rev-vdW-DF2 with HSE06 band edges gives the gold interstitial in ZrO2 in Pca21, #29 (atoms exchanged with reservoirs of the pure elements) (remark: a lower state may be missing; not checked against measurements) a defect formation enthalpy with the Fermi energy at midgap of 6.53 eV and a thermodynamically stable charge state at E_F = E_VBM + E_g/2 of 1 e.
rev-vdW-DF2 with HSE06 band edges gives interstitial Co in 3C-SiC in F-43m (with the pure elements as reservoirs) (remark: a lower state may be missing; not checked against measurements) a defect formation enthalpy with the Fermi energy at midgap of 4.41 eV and a thermodynamically stable charge state at E_F = E_VBM + E_g/2 of 0.00 e.
rev-vdW-DF2 with HSE06 band edges gives interstitial Ta in HfZrO4 in P-1 (an ordered alloy, with the pure elements as reservoirs) (remark: a lower state may be missing; an unsure finite-size correction; not checked against measurements) a defect formation enthalpy with the Fermi energy at midgap of 2.32 eV and a thermodynamically stable charge state at E_F = E_VBM + E_g/2 of 4 e.